Calculated properties

Calculations on rhombohedral LaLuAl<sub>2</sub>O<sub>6</sub> (space group R32) with PW91 yield an electron effective mass of 1.78 m₀.
With PET-MAD-S 1.6 (machine-learned potential), we obtain for orthorhombic W<sub>2</sub>MoO<sub>9</sub> (space group Cmmm) a bulk modulus B of 167 GPa.
With r2SCAN, we obtain for orthorhombic ZrTiSi<sub>4</sub> (space group Pmmn) (+1% isotropic strain within the (010) plane) an a of 3.642 Å, a cell parameter along the b axis of 3.597 Å, a cell parameter along the c axis of 14.40 Å, a mass per unit volume of 4.427 g/cm3, a mean distance to the closest neighbouring atom of 2.535 Å and a minimum distance from Si to its nearest neighbors of 2.380 Å.
Calculations on orthorhombic BiSbTe<sub>3</sub> (space group Pnma) with r²SCAN+rVV10 (remark: doubtful: it includes the strain energy of another functional's geometry) yield an enthalpy of formation of -0.2 eV/atom.
With PET-OMat-S+D3(BJ) (machine-learned potential), we obtain for trigonal Mo<sub>2</sub>Se<sub>3</sub>Te (space group P-3m1) an enthalpy of formation of -0.6 eV/atom.
With revPBE, we obtain for TaVSe5 (space group I4mm) (at 2 GPa) (remark: doubtful) a maximum site-projected spin moment of 0.180 Bohr magnetons.
With r²SCAN+D3(BJ), we obtain for orthorhombic Mo<sub>2</sub>SSe<sub>3</sub> (space group Pmn2<sub>1</sub>) (remark: doubtful) an electron effective mass of 0.60 m₀.
Calculations on tetragonal CsKGe<sub>2</sub>Cl<sub>6</sub> (space group P4/mmm) (6 GPa) with MACE-MPA-0 (machine-learned potential) yield an atomic volume of 25 Å³/atom.